Computed values

Task: estimate the r2SCAN+rVV10 result for Li2TeO4 (P4_122, tetragonal).
Answer: bulk modulus 78 GPa

Q: What does r2SCAN give for CuZn2AlS4 (Pc, monoclinic)?
A: The bulk modulus is 82 GPa.

Task: estimate the r2SCAN result for Fe3Ni4Sb4 (P-43m, cubic).
Answer: bulk modulus 114 GPa

Task: estimate the r2SCAN result for RbBaTa2Nb3O9 (P4mm, tetragonal).
Answer: bulk modulus 199 GPa

Task: estimate the r2SCAN result for Li2Ca2Sn2Te5 (P-3m1, trigonal).
Answer: bulk modulus 38 GPa

Q: What does r2SCAN+rVV10 give for Zn2AuRe2SbO14 (P-31c, trigonal)?
A: The bulk modulus is 58 GPa.

Task: estimate the r2SCAN+U result for Mg15V2O18 (C2, monoclinic).
Answer: bulk modulus 164 GPa

Q: What does r2SCAN give for Ca3P2 (C2/m)?
A: The bulk modulus is 44 GPa.

Task: estimate the r2SCAN result for Cd2TeS (R3m).
Answer: bulk modulus 47 GPa

Task: estimate the r2SCAN+U result for La16Ni7CoO32 (P2/m, monoclinic).
Answer: bulk modulus 136 GPa

Q: What does r2SCAN+rVV10 give for GaTeI (Pnma, orthorhombic)?
A: The bulk modulus is 19 GPa.

Task: estimate the r2SCAN+U result for Ni5Ta3O12 (Cc, monoclinic).
Answer: bulk modulus 186 GPa

Task: estimate the r2SCAN result for Pd16BBi7 (P1, triclinic).
Answer: bulk modulus 107 GPa

Q: What does r2SCAN+rVV10 give for pyrochlore In2Ru2O7?
A: The bulk modulus is 217 GPa.

Q: What does r2SCAN give for Ti4Os5Ge (P2_1/m, monoclinic)?
A: The bulk modulus is 268 GPa.

Q: What does r2SCAN give for Ca5Mo2Re6O32 (P-1)?
A: The bulk modulus is 19 GPa.

Task: estimate the r2SCAN result for TlCaVO4 (Pnma, orthorhombic).
Answer: bulk modulus 68 GPa

Q: What does r2SCAN+U give for CrSb2O6 (C2/c)?
A: The bulk modulus is 165 GPa.

Task: estimate the r2SCAN+rVV10 result for RuTeSe (P213).
Answer: bulk modulus 137 GPa

Q: What does r2SCAN give for RbLiAl8V2O18 (P-3m1, trigonal)?
A: The bulk modulus is 65 GPa.

Task: estimate the r2SCAN+U result for RuTa2O6 (P4_2/mnm, tetragonal).
Answer: bulk modulus 229 GPa

Q: What does r2SCAN give for Na4Pd2Pt2InGa (P2/m, monoclinic)?
A: The bulk modulus is 46 GPa.

Task: estimate the r2SCAN result for TiPt2Zn (I4/mmm, tetragonal).
Answer: bulk modulus 214 GPa

Q: What does r2SCAN give for RbSc2Ti3N6 (P6_3/mmc, hexagonal)?
A: The bulk modulus is 188 GPa.

Task: estimate the r2SCAN+rVV10 result for Li3GaC3 (P-3m1, trigonal).
Answer: bulk modulus 61 GPa

Q: What does PBEsol give for La3B3N (P-1)?
A: The bulk modulus is 72 GPa.

Q: What does r2SCAN give for Mn10Si9BN20 (I-4, tetragonal)?
A: The bulk modulus is 198 GPa.

Task: estimate the r2SCAN result for Ag8Ru8O27 (P1, triclinic).
Answer: bulk modulus 139 GPa

Q: What does r2SCAN give for Y6Ni23 (R3m, rhombohedral)?
A: The bulk modulus is 148 GPa.

Task: estimate the r2SCAN result for Ni4Pd (Immm).
Answer: bulk modulus 206 GPa

Q: What does r2SCAN give for Hf3ZrN4 (P6_3/mmc, hexagonal)?
A: The bulk modulus is 272 GPa.

Q: What does r2SCAN+U give for MnSiAs2O6 (P-1)?
A: The bulk modulus is 29 GPa.